DFT results

| Compound | Symmetry | Case | Functional | Remark | Result |
|---|---|---|---|---|---|
| BiAsSeTe2 | R3m | sheet, 3 layers | r2SCAN+D4 | doubtful | E_vac − E_VBM 5.15 eV |
| MgZnO2 | P3m1 | (11-20) surface, 8.2 Å film | PBE+D3(BJ) | - | CBM depth below vacuum 3.57 eV |
| cobalt nickel silicide CoNiSi | Pnma, no. 62 | - | SevenNet-l3i5 (machine-learned potential) | - | average volume per atom 10.7 Å3/atom |
| Bi₃SbSeTe₅ | Cm, no. 8 | - | PET-MAD-S 1.6 (machine-learned potential) | - | average volume per atom 34.6 Å3/atom |